Computed values

Bi2Ta3V3S12 in Amm2 | HSE06 | calculated band gap: 0.17 eV
V2CTe in P63/mmc | PBEsol | calculated band gap: 0.00 eV
BeCdAs4 in F222 | r2SCANh | calculated band gap: 1.68 eV
Be4Sb2SiTe3 in I-4m2 | HSE06 | calculated band gap: 1.63 eV